Simulation summary

crystal	system	method	remark	d$_⊥$ from the sheet mid-plane [Å]
Pt single atom on free-standing graphene with a V_C defect whose 3 nearest-neighbour atoms are substituted by N	where the adatom comes to rest	r2SCAN+rVV10	this method missed its lab check	1.61